With a mean-field microkinetic model on RPBE//rev-vdW-DF2 (worse than guessing on published processes), we obtain for the Mo(N(CH3)2)4/purge/SiH4/purge/H2/purge thermal ALD process for Mo5Si3 on Mo5Si3(110) (Si termination) (doses: 10 Pa for 2 s then 100 Pa for 10 s then 100 Pa for 10 s, with 5 s purges) (remark: this model missed its lab check; growth from the precursor alone may be false; the model has no sink for the precursor's carbon, so any that stays limits growth; no growth of Mo5Si3; that may be false, as this functional puts deposition too far uphill) a net Mo loading per cycle at T = 400 °C of 0.00 atoms/nm² and a net Si loading per cycle at T = 400 °C of 0.00 atoms/nm².
Calculations on thermal ALD of Mo on Mo(321) from Mo(PhEt)2, then HCOOH (doses: 10 Pa for 2 s then 100 Pa for 10 s, with 5 s purges, PhEt: ethylbenzene) with a mean-field microkinetic model on r2SCAN+rVV10//rev-vdW-DF2 (worse than guessing on published processes) (remark: this model missed its lab check; every site acts as a step edge in the model; the precursor already loosens a ligand as it lands; the model has no sink for the precursor's carbon, so any that stays limits growth; saturation is unsure, as dense layers rebuild the surface; self-limited growth) yield a net Mo loading per cycle at T = 400 °C of 1.9 atoms/nm².
With a mean-field microkinetic model on rev-vdW-DF2 (worse than guessing on published processes), we obtain for thermal ALD of MoSi2 on Si-terminated hexagonal MoSi2(10-11) from Mo(C6H6)2, then SiHCl3, then H2 (doses: 10 Pa for 2 s then 100 Pa for 10 s then 100 Pa for 10 s, with 5 s purges) (remark: this model missed its lab check; the model has no sink for the precursor's carbon, so any that stays limits growth; some by-products' volatility is assumed; no growth of MoSi2, with solid C favoured; that may be false, as this functional puts deposition too far uphill; not yet steady) a net Mo loading per cycle at T = 300 °C of 0.011 atoms/nm² and a net Si loading per cycle at T = 300 °C of 0.021 atoms/nm².